{"formula": "anatase-phase TiO2 with 1 Pb substituted for Ti and 2 H inserted interstitially in a cell of 16 formula units", "case": "lowest in energy of the arrangements tried, cell shape and volume relaxed, space group C2, parent anatase cell axes with a ≤ b", "xc": "DFT-PBEsol", "remark": "not checked against measurements; includes local shifts around the defects", "average polar displacement of Ti along a [Å]": 0.021, "site-averaged Ti polar displacement δb [Å]": 0.021, "mean Ti polar displacement along the c axis [Å]": 0.000, "point-charge polarization with formal ionic charges [μC/cm2]": 3.0}
{"formula": "PbTiO3 in its perovskite form", "case": "pseudomorphic (110) layer, equibiaxial strain +2%, crystal symmetry P1, pseudocubic axis convention a ≤ b", "xc": "DFT-PBEsol", "remark": "not checked against measurements", "average polar displacement of Ti along a [Å]": 0.037, "site-averaged Ti polar displacement δb [Å]": 0.305, "mean Ti polar displacement along the c axis [Å]": 0.159}
{"formula": "perovskite BaTiO3 with 1 Mg for Ti and 1 W for Ti in 8 formula units", "case": "lowest arrangement found, stress-free, space group Cm, pseudocubic axes a ≤ b ≤ c", "xc": "DFT-PBEsol", "remark": "not checked against measurements; includes local shifts around the defects", "average polar displacement of Ti along a [Å]": 0.068, "site-averaged Ti polar displacement δb [Å]": 0.068, "mean Ti polar displacement along the c axis [Å]": 0.118}
{"formula": "In/Sb co-substituted rutile TiO2 (1 In and 1 Sb per 16 f.u., each replacing one Ti)", "case": "most stable ordering identified (Cm), optimized at zero stress, undistorted rutile axes labeled so that a ≤ b", "xc": "DFT-PBEsol", "remark": "not checked against measurements; the rutile cell can't hold a distortion that may lower it; functionals disagree on whether it's polar; undoped rutile TiO2 comes out much too soft; includes local shifts around the defects", "average polar displacement of Ti along a [Å]": 0.023, "site-averaged Ti polar displacement δb [Å]": 0.023, "mean Ti polar displacement along the c axis [Å]": 0.056}